Ag1 Pd2 Zn1 (space group P4/mmm), same cell size and shape as Au₂AgZn; r2SCAN+D3(BJ)-ATM; DOS within ~0.2 eV of E_F: 0.240 states/eV per atom
Cd3 Pb1 S1 Te3 (space group P3m1); DFT-LDA; volume per atom: 33.2 Å3/atom
Ti2Si3 (space group P63/mmc); HSE (remark: without LO-TO splitting); ω_max(Γ): 428 1/cm
AgBO2 (space group Cc); r²SCAN; effective mass of electrons: 0.84 m_e